Calculated properties

CdS2Sn [#187] was studied in rev-vdW-DF2, where its average volume per atom equals 30.9 Å³/atom.
Within PET-MAD-S 1.6 (machine-learned potential), ScTaInC [P3m1] (P3m1 order with 17% unlike pairs) is found to have an average volume per atom of 16.7 Å³/atom.
Ga2O6Zn3 [#160] was studied in GGA-PBE, where its average volume per atom equals 11.6 Å³/atom.
AsB6N5 [#155] was studied in rVV10, where its average volume per atom equals 10.9 Å³/atom.